| Formula | Symmetry | Case | Method | Remark | Ionisation energy by G0W0 at the most stable face [eV] |
|---|---|---|---|---|---|
| MgGa₂SiN₄ | Pmn2₁, no. 31 | (1 1 0) slab | band alignment in G0W0 (on r2SCAN's bands) | about 0.7 eV more on a face of like energy | 6.71 |